First-principles data

* the aqueous cleavage of the In-N bond of In(OH)F(H2O)-NHIn(OH)2(H2O) (a cluster model of InN) by H2O2 (keeping its O-O bond), 3 further explicit waters, etchant at 1 mol/L, a path on which the metal first binds the new group: ωB97M-V/C-PCM//B3LYP-D4 (remark: this method missed its lab check; includes the metal's uptake of water; the metal may hold too few waters; forms with a further bridge, which can be much lower, were left out) ΔGRC relative to isolated reactants (T = 25 °C) -58.2 kJ/mol, first transition-state free energy referenced to the reactants at infinite separation (indium–oxygen bond formation, 25 °C) -45.1 kJ/mol, free energy at 25 °C of the intermediate with the bond unbroken and a new non-aqua ligand on the metal centre, relative to the isolated reactants -67.6 kJ/mol, ΔG_TS2 (In-N breaking + H transfer, T = 25 °C, relative to the free reactants) 4.3 kJ/mol, G_rel of the product complex (25 °C, reference: infinitely separated reactants) -37.3 kJ/mol
* the aqueous cleavage of the Ge-Si bond of Ge(OH)3-SiH3 (a cluster model of SiGe) by acid hydrolysis with H3O⁺, 3 further explicit waters, etchant at 1 mol/L, dissociative path: r²SCAN-D4/SMD//B3LYP-D4 (remark: this method missed its lab check; probably too high, as the hydronium must stay beside the bond) ΔGRC relative to isolated reactants (T = 25 °C) 12.5 kJ/mol, relative Gibbs free energy of TS1 vs. separated reactants (Ge–Si cleavage with H transfer, 25 °C) 208.5 kJ/mol, Gibbs free energy of the intermediate (bond cleaved, nothing in its place) relative to the separated reactants at 25 °C 156.1 kJ/mol, G_rel of the product complex (25 °C, reference: infinitely separated reactants) 21.0 kJ/mol
* water attack on cluster-modeled ZrO2 (Zr(OH)3-OZr(OH)3) with Zr-O bond rupture in aqueous solution, hydrolysis route, +1 explicit H2O, neat water: LC-ωPBE-D3(BJ)/SMD//B3LYP-D4 (remark: this method missed its lab check; includes the metal's uptake of water; the metal may hold too few waters; forms with a further bridge, which can be much lower, were left out) ΔGRC relative to isolated reactants (T = 25 °C) -26.7 kJ/mol, ΔGTS relative to the free reactants for Zr–O bond scission at 25 °C 21.9 kJ/mol, G_rel of the product complex (25 °C, reference: infinitely separated reactants) 18.0 kJ/mol
* aqueous cleavage of the Ge-O bond of Ge(OH)F2-OSiH3 (a cluster model of SiGe's oxide) by H2O2 with its O-O bond intact, 3 additional explicit H₂O, etchant at 1 mol L⁻¹, associative reaction path: LC-ωPBE-D3(BJ)/SMD//B3LYP-D4 (remark: this method missed its lab check) ΔGRC relative to isolated reactants (T = 25 °C) 25.2 kJ/mol, Gibbs energy change from the separated reactants to the first intermediate (adduct) at 25 °C 16.7 kJ/mol, free energy of intermediate 2 (an adduct) with respect to the isolated reactants at 25 °C 16.4 kJ/mol, relative Gibbs energy of the third transition state (Ge-O bond formation, 25 °C, separated reactants = 0) 34.3 kJ/mol, Gibbs energy of the third reaction intermediate (adduct) minus the summed Gibbs energies of the individual reactants at 25 °C 20.7 kJ/mol, Gibbs free energy of the fourth transition state (H transfer) relative to the separated reactants at 25 °C 28.9 kJ/mol